Q: What does GFN1-xTB (tight binding) give for brookite TiO2 (remark: doubtful)?
A: The me* is 2.80 m_e.
As measured, TiO2 (anatase, I41/amd) has an electron mass of 1 m_e (smallest effective mass, slightly oxygen-deficient).

Task: estimate the PBEsol+D3 result for trigonal Ga2B4As3Sb3 [P3m1] (remark: doubtful: the gap is so narrow that the bands may be inverted).
Answer: me* 0.15 m_e

Task: estimate the HSE06+D3(BJ) result for monoclinic C2H6O6 [P21/c].
Answer: me* 3.43 m_e

Q: What does GGA-PBEsol give for orthorhombic RuP4 [C2221]?
A: The me* is 0.33 m_e.

Task: estimate the r²SCAN+D3(BJ) result for monoclinic ZrS3 [P21/m] (-2.25% [001] uniaxial strain) (remark: doubtful: two programs disagree under rev-vdW-DF2).
Answer: me* 0.82 m_e

Q: What does rev-vdW-DF2 give for rhombohedral ZrSHCl [R3m]?
A: The me* is 0.94 m_e.

Task: estimate the WC result for K2NiF4-type SnBa2O4 (under an applied pressure of 3 GPa).
Answer: me* 0.38 m_e

Q: What does r²SCAN+D3(BJ) give for monoclinic SbAs5S3Se6 [Cm]?
A: The me* is 0.18 m_e.

Task: estimate the GGA-PBEsol result for a two-dimensional (2D) nanosheet of Ga4TeSeS2.
Answer: me* 0.21 m_e

Q: What does LDA give for monoclinic C13H10N4Se5 [C2] (remark: doubtful)?
A: The me* is 2.66 m_e.

Task: estimate the GGA-PBEsol result for tetragonal MoCs2OBr5 [I4mm].
Answer: me* 1.32 m_e

Task: estimate the MS2 result for ZnAl4As4S [R3m] (-3.6% biaxial strain in the (0001) plane).
Answer: me* 0.34 m_e

Task: estimate the r²SCAN+rVV10 result for tetragonal Ge2Pb3ZnO6 [P4mm].
Answer: me* 0.47 m_e

Task: estimate the GGA-PBEsol result for monoclinic AuSrO2 [C2/m].
Answer: me* 0.49 m_e

Q: What does GGA-PBEsol give for pseudobrookite TiSc2O5 ((001) biaxial strain, ε = +0.8%)?
A: The me* is 3.35 m_e.

Q: What does GGA-PBEsol give for LaIrH6 [R-3m]?
A: The me* is 0.57 m_e.